Computed values

* AuSn4 [I41/a], (103) surface, ending in AuSn over Sn: r2SCAN meta-GGA work function 4.3 eV
* Sr3MgRh3 [Cmcm], (010) surface, ending in 2 Sr over Rh: r2SCAN meta-GGA work function 2.2 eV
* CuAsO4 [C2/m], As vacancy, in equilibrium with the phases into which the crystal would decompose: r2SCAN+rVV10 with HSE06 band edges (remark: further charges may be stable) formation energy with Fermi level in mid gap 4.46 eV
* InGa₃O₆ [P1̄, #2], indium self-interstitial: r2SCAN with HSE06 band edges transition level above valence band (+1/0) 3.73 eV, transition level below conduction band (+1/0) 0.03 eV
* InVO4 [Cmcm], neutral In vacancy, In-rich: r2SCAN meta-GGA unrelaxed formation energy 11.35 eV, change of net moment 1 μB
* Tm₂O₃ (thulium oxide) [Ia3̄, #206], (201) slab, terminated by O (out of TmO₂) over Tm, TmO (out of TmO₂) and 2 O, from the bulk band edges: r2SCAN meta-GGA (remark: 4f levels left out) electron affinity 0.7 eV
* PbS (lead sulfide) [Pnma, #62], (011) slab, terminated by S over Pb: r2SCAN+rVV10 filled surface states above valence top 0.31 eV, tensile surface stress averaged over directions 0.1 N/m
* HgTe₀.₃₈₁S₀.₆₁₉ [P3₂21, #154], random-alloy phase: HSE06 hybrid DFT computed band gap with spin-orbit coupling 1.54 eV, computed least direct gap 1.73 eV, computed gap bowing 0.89 eV
* L12 trinickel aluminide: r2SCAN meta-GGA magnetisation 0.24 T, spin polarisation at Fermi level -60 %; vs experiment: saturation moment per atom 0.0575 μB (L12)
* CaZn2In [Pmma], (101) surface, ending in Zn over In and, on the other side, ending in Ca over Zn: r2SCAN meta-GGA mean surface energy 0.92 J/m², mean tensile surface stress averaged over directions 0.8 N/m
* NbRhPt₄ (110) surface [Cmmm, #65], terminated by Rh over Pt: r2SCAN meta-GGA work function 4.8 eV
* Be₂TeSe (110) surface [P4̄m2, #115], terminated by a half-occupied layer of Be over TeSe, from the bulk band edges: HSE06 hybrid DFT ionization energy 6.3 eV
* Na₂Ga₂GeO₆ [C2/m, #12], magnesium incorporated on the gallium sublattice: r2SCAN with HSE06 band edges (remark: further charges may be stable) emission width at 300 K (electron capture at charge 0) 0.74 eV
* BaAg2S2 [P-3m1], interstitial H, in the growth that favours it most: r2SCAN with HSE06 band edges formation energy with Fermi level at valence band top (charge +1) 0.21 eV, formation energy with Fermi level at valence band top (charge 0) 2.14 eV, formation energy with Fermi level at valence band top (charge -1) 3.16 eV
* stannite Ag₂CdSnSe₄ (001) surface, terminated by a half-occupied layer of Ag over 2 Se, from the bulk band edges: r2SCAN+rVV10 electron affinity 5.1 eV
* WRu₇ [P6̄m2, #187], Mo as a dilute alloying solute: r2SCAN meta-GGA (remark: it replaces W; with a chemical potential of -0.32 eV for the replaced atom) heat of solution from its element -0.29 eV